[MACE-MPA-0 (machine-learned potential)] WC-type niobium nitride, (0001) plane strained biaxially by -0.8%: energy difference ΔE with respect to the unstrained lattice = 3.411 meV atom⁻¹, direction-averaged in-plane stress σip (positive for tension) = -6.342 GPa
[SevenNet-l3i5 (machine-learned potential)] cubic YScFe4 [#216], (001) plane strained biaxially by -0.5%: energy difference ΔE with respect to the unstrained lattice = 0.318 meV atom⁻¹, direction-averaged in-plane stress σip (positive for tension) = -0.681 GPa
[MACE-MPA-0 (machine-learned potential)] trigonal InScO3 [#156], (11-20) plane strained biaxially by +2.4%: energy difference ΔE with respect to the unstrained lattice = 7.926 meV atom⁻¹, direction-averaged in-plane stress σip (positive for tension) = 4.237 GPa
[MACE-MPA-0+D3(BJ) (machine-learned potential)] tetragonal HZO [#115], strained +4.5% in shear between [001] and [110]: energy difference ΔE with respect to the unstrained lattice = 0.594 meV atom⁻¹, shear stress τ = 0.440 GPa
[CHGNet 0.3.0 (machine-learned potential)] orthorhombic WMoGeSi3 [#38], uniaxial strain ∥ [010]: -2.25%: energy difference ΔE with respect to the unstrained lattice = 2.157 meV atom⁻¹, uniaxial stress σ (positive in tension) = -2.338 GPa
[CHGNet 0.3.0 (machine-learned potential)] 39R-silicon carbide, uniaxial strain ∥ [0001]: +0.75%: energy difference ΔE with respect to the unstrained lattice = 0.326 meV atom⁻¹, uniaxial stress σ (positive in tension) = 1.444 GPa
[MACE-MPA-0+D3(BJ) (machine-learned potential)] monoclinic Al2PAs [#8], ε = +1% along [100], all other strain components zero: energy difference ΔE with respect to the unstrained lattice = 1.132 meV atom⁻¹, uniaxial stress σ (positive in tension) = 1.685 GPa
[PET-OMAD-S (machine-learned potential)] NbMo [Cmmm], +0.75% shear strain between [010] and [100]: energy difference ΔE with respect to the unstrained lattice = 0.128 meV atom⁻¹, shear stress τ = 0.312 GPa